According to DFT-r2SCAN, monoclinic Sc2RhGe2 in #12 has a bulk resistivity times mean free path along the axis where the product is largest of 38.7 ×10⁻¹⁶ Ω m².

At the DFT-r2SCAN level, PtSn6Sb in C2/m shows a bulk resistivity times mean free path along the axis where the product is largest of 31.9 ×10⁻¹⁶ Ω m².

At the DFT-r2SCAN level, orthorhombic Sr2In in #63 shows a bulk resistivity times mean free path along the axis where the product is largest of 49.0 ×10⁻¹⁶ Ω m² and a charge-current spin polarization Pj of -1 %.

According to DFT-r2SCAN, Na2Cu2S3 in C2/m has a bulk resistivity times mean free path along the axis where the product is largest of 78.7 ×10⁻¹⁶ Ω m².

According to r²SCAN+rVV10, monoclinic Sr3Mg2Bi4 in #12 has a bulk resistivity times mean free path along the axis where the product is largest of 160 ×10⁻¹⁶ Ω m².

According to DFT-r2SCAN, CaIrZnSi2 in I-4m2 has a bulk resistivity times mean free path along the axis where the product is largest of 16.2 ×10⁻¹⁶ Ω m².

According to DFT-r2SCAN, tetragonal Sr3Mg2Zn in #123 has a bulk resistivity times mean free path along the axis where the product is largest of 17.1 ×10⁻¹⁶ Ω m².

At the DFT-r2SCAN level, tetragonal VCr2B2 in #127 shows a bulk resistivity times mean free path along the axis where the product is largest of 9.68 ×10⁻¹⁶ Ω m².

According to DFT-r2SCAN, monoclinic Au6GaGe2 in #12 has a bulk resistivity times mean free path along the axis where the product is largest of 17.1 ×10⁻¹⁶ Ω m².

According to DFT-r2SCAN, tetragonal LaCuGeF in #129 has a bulk resistivity times mean free path along the axis where the product is largest of 796 ×10⁻¹⁶ Ω m².

At the DFT-r2SCAN level, SrNi2Rh in R3m shows a bulk resistivity times mean free path along the axis where the product is largest of 83.7 ×10⁻¹⁶ Ω m² and a charge-current spin polarization Pj of 72 %.

At the DFT-r2SCAN level, Sc4NiB14 in P4/mnc shows a bulk resistivity times mean free path along the axis where the product is largest of 44.3 ×10⁻¹⁶ Ω m².